Simulation summary

orthorhombic ordered Ba0.5Ca0.5HfO3 (Imm2, orthorhombic) / r2SCAN / formation energy from the elements -3.61 eV/atom
monoclinic Ag2ZnSiSe2S2 (C2, monoclinic) / rev-vdW-DF2 / average volume per atom 22.7 Å^3/atom